| Crystal | Symmetry | Case | Theory | Remark | Result | experimental value |
|---|---|---|---|---|---|---|
| ordered In0.5Al0.5N | P3m1 | neutral aluminum-site vacancy (VAl) (site 1 of 2), 32-atom cell, from the pure elements | DFT-PBEsol | - | formation energy 8.19 eV | - |
| (10-11)-oriented hexagonal Na3Sb surface | - | 8.3 Å film | DFT-HSE06 | - | calculated E_gap 0.82 eV | Na3Sb (hexagonal, P63/mmc): band gap 1.1 eV (n-type photocathode) |
| VWGe2Si2 | P4/mmm | - | DFT-PBEsol | - | frequency of the lowest Γ-point optical mode (negative values denote imaginary frequencies) 157.6 cm⁻¹ | - |
| (010)-oriented GaIn2Sb3 surface | Imm2 | 13.5 Å film | DFT-PBEsol | - | surface formation energy 0.47 J/m^2 | - |
| (001)-oriented rock-salt YSe surface | - | 11.4 Å film | DFT-PBEsol | - | surface formation energy 0.53 J/m^2 | - |
| InGa3Se2S2 | P3m1 | neutral Se vacancy (next to 3 In), 32-atom cell, from the pure elements | PBE+D3(BJ) | - | formation energy 1.50 eV | - |
| δ-Al3Ni2 | P-3m1 | (0001) surface, 9.7 Å film | DFT-PBEsol | - | electronic DOS in a window of about ±0.2 eV centered on the Fermi energy 0.256 states/eV per atom | - |
| (010)-oriented BiSb surface | P21/m | 4.5 Å film | DFT-PBE | - | electron work function 4.22 eV | - |
| (010)-oriented RuWO4 surface | Cmmm | 10.3 Å film | PW91 | - | surface formation energy 1.02 J/m^2 | - |
| C | Fd-3m | (111) surface, 10.3 Å film, hydrogen-capped | RPBE | - | calculated Eg^dir 2.627 eV | bulk C (diamond, Fd-3m): smallest direct gap 7.3 eV (Γ25'v to Γ15c) |
| AuKO2 | P21/c | - | DFT-PBEsol | - | S-wave velocity of the polycrystalline material 1.855 km s⁻¹; θD from the mean sound velocity 245.9 K | - |
| ordered AlAs0.25Sb0.75 | Amm2 | cadmium dopant on an aluminum site (CdAl) (next to 4 Sb), 1 in 16 | DFT-PBE | - | calculated gap between the highest occupied and lowest unoccupied levels 0.000 eV | - |
| Ni2CoSi6 | I4/mmm | - | SevenNet-l3i5 (machine-learned potential) | - | V/N 13.1 Å³/atom | - |
| Si2CGe | Pmm2 | boron dopant on a silicon site (BSi) (next to 2 Ge and 2 Si), 1 in 16 | DFT-PBEsol | - | electronic DOS in a window of about ±0.4 eV centered on the Fermi energy 0.154 states/eV per atom | - |
| Fe4Co | I4/mmm | - | WC | - | electronic DOS in a window of about ±0.2 eV centered on the Fermi energy 0.782 states/eV per atom; spin polarisation near the Fermi level 24.22 %; largest local magnetic moment (spin contribution) 2.574 μB | - |
| (110)-oriented AlCuCoTi surface | P4mm | 4.0 Å film | r2SCAN+rVV10 | - | electron work function 4.42 eV | - |
| Li4C2PN3 | Amm2 | - | DFT (LDA) | doubtful: it includes the strain energy of another functional's geometry | alloy formation enthalpy from the I4/mmm parent compounds Li2CN2 and Li2CP2 54.21 meV atom⁻¹ | - |
| ordered Ta1.5Nb0.5O5 | Pm | - | HSEsol | - | calculated E_gap 4.21 eV | - |
| AlZr2C MAX phase | - | boron dopant on a carbon site (BC), 1 in 8 | DFT-r2SCAN | - | electronic DOS in a window of about ±0.4 eV centered on the Fermi energy 0.385 states/eV per atom | - |
| ordered ZnSn0.5Ge0.5O3 | R3 | neutral zinc antisite on the tin site (ZnSn), 40-atom cell | PBE+D3 | - | net spin magnetic moment per cell 1.999 μB; largest local magnetic moment (spin contribution) 0.218 μB | - |
| PbSiC2 | R3m | bismuth dopant on a lead site (BiPb), under -1% of biaxial strain in the (0001) plane (on the ordered crystal's own axes), 1 in 7 | DFT-r2SCAN | doubtful: it includes the strain energy of another functional's geometry | substitutional energy 0.96 eV | - |
| Hf3TiO8 | I-42m | neutral Hf vacancy (8-fold site), 24-atom cell | DFT-PBEsol | - | mean radial shift ⟨Δr⟩ of the defect's first neighbours (negative if inward) 0.208 Å; maximum atomic displacement in the host lattice 0.446 Å | - |
| ordered YTa0.5Nb0.5O4 | C2 | - | DFT-r2SCAN | - | avg. distance from Ta to its 4 NNs 1.898 Å; avg. distance from Nb to its 4 NNs 1.890 Å | - |
| SnZnO3 | C2/m | - | DFT-PBE | - | polycrystalline shear modulus in the Voigt-Reuss-Hill approximation 61.19 GPa; modulus of elasticity (Hill average) 155.8 GPa; Poisson's ratio (Voigt–Reuss–Hill average) 0.273; longitudinal sound speed in the polycrystalline material 5.810 km s⁻¹; S-wave velocity of the polycrystalline material 3.247 km s⁻¹; θD from the mean sound velocity 454.4 K | - |
| Ti8Li3O16 | P-4m2 | neutral oxygen-site vacancy (VO) (site 4 of 4), 27-atom cell, from the pure elements | DFT-PBEsol | - | formation energy 6.12 eV | - |
| (001)-oriented B20 NiSi surface | P213 | 6.8 Å film | DFT-PBE | - | electron work function 4.60 eV | NiSi (Pnma): work function 4.84 eV (approximate value) |
| Ga2ZnO4 spinel | - | aluminum dopant on a zinc site (AlZn), 1 in 4 | DFT-r2SCAN | - | substitutional energy -1.13 eV | - |
| Cu | Fm-3m | (001) surface, 3.6 Å film | DFT-PBE | - | electronic DOS in a window of about ±0.2 eV centered on the Fermi energy 0.342 states/eV per atom | - |
| Hg2CdSeTe2 | P3m1 | neutral tellurium antisite on the selenium site (TeSe), 24-atom cell | HSEsol | - | calculated gap between the highest occupied and lowest unoccupied levels 0.132 eV | - |
| ZnTe | - | - | DFT-PBEsol | - | a-axis length 6.069 Å; D_calc 5.735 g/cm^3; average nearest-neighbour interatomic distance 2.628 Å; avg. distance from Zn to its 4 NNs 2.628 Å | a = 6.104 Å (300 K), density 5.636 g/cm³ (300 K) |
| GaAl2AsSb2 | Imm2 | - | DFT-r2SCAN | - | ΔEf -0.32 eV per atom | - |
| SbSI | Pnma | Te substituting for I, 1 in 8 | PET-OMat-S (machine-learned potential) | doubtful: it includes the strain energy of another functional's geometry | substitutional energy 1.30 eV | - |